Simulation summary

CoRh2O4 in Fd-3m | DFT-PBE (remark: doubtful: it includes the strain energy of another functional's geometry) | formation energy from the elements -0.71 eV/atom
Hg3PAs in P-6m2, #187 | DFT-PBEsol | formation energy from the elements 0.24 eV/atom
AgSbO2 in Pmc21, #26 | DFT (LDA) | formation energy from the elements -0.80 eV/atom
Ga2PN in P-4m2, #115 | PET-OMAD-S (machine-learned potential) | formation energy from the elements -0.29 eV/atom
SnMgO2 in P4mm, #99 | DFT-r2SCAN (remark: doubtful: it includes the strain energy of another functional's geometry) | formation energy from the elements -1.93 eV/atom
Mn2AlP in P21 | PET-OMat-S (machine-learned potential) | formation energy from the elements -0.42 eV/atom
InBN2 in P3m1, #156 | MACE-MPA-0 (machine-learned potential) (remark: doubtful: it includes the strain energy of another functional's geometry) | formation energy from the elements 0.51 eV/atom
Sn2CuAu3 in Immm, #71 | DFT-PBEsol (remark: doubtful: it relaxed to a cell whose proportions differ from the given one's by over 8%) | formation energy from the elements -0.12 eV/atom
Ga2InB3P6 in P3m1 | WC (remark: doubtful: it includes the strain energy of another functional's geometry) | formation energy from the elements 0.17 eV/atom
Sc5FeN6 in P-3m1 | DFT-PBEsol | formation energy from the elements -1.74 eV/atom
ordered PbGe0.25Sn0.75 in P2, #3 | PET-OMat-S (machine-learned potential) | formation energy from the elements 0.19 eV/atom
ordered Cd0.8Hg0.2Se in P3m1, #156, ordered, space group P3m1, 20% unlike pairs | MACE-MPA-0+D3(BJ) (machine-learned potential) | formation energy from the elements -0.50 eV/atom
GeSi5 in P3m1, #156 | DFT (LDA) | formation energy from the elements 0.01 eV/atom
HfSnTi2O8 in P2 | DFT-r2SCAN | formation energy from the elements -3.09 eV/atom
spinel cobalt orthogermanate | DFT-PBEsol | formation energy from the elements -1.17 eV/atom
inverse perovskite InSc3N | DFT-PBE | formation energy from the elements -1.13 eV/atom